Simulation summary

## HfI₄ on an unpassivated Ge(100) wafer surface, p(2×2) with buckled dimers, coverage 0.78 per nm², intact
RPBE-D3//r2SCAN+rVV10 results
remark: the same calculation in r2SCAN+rVV10 missed its lab check
adsorption energy E_ads (negative = exothermic): -1.56 eV

## adsorbed GeH₄ on bare Al(111), coverage 0.91 per nm², intact
r2SCAN+rVV10 results
remark: this method missed its lab check
adsorption energy E_ads (negative = exothermic): -0.20 eV

## zinc adatom on the (110) surface of tungsten
rev-vdW-DF2 results
remark: this method missed its lab check
E_ads (negative if bound): -1.50 eV
formation energy with solid elemental Zn as reference: -0.40 eV

## octafluorocyclobutane adsorbed on hydroxylated wurtzite ZnO(10-10), with 3.0 terminal OH, 3.0 bridging OH and 3.0 H2O per nm², coverage 0.75 per nm², intact
rev-vdW-DF2//r2SCAN+rVV10 results
remark: not checked against measurements
adsorption energy E_ads (negative = exothermic): -0.36 eV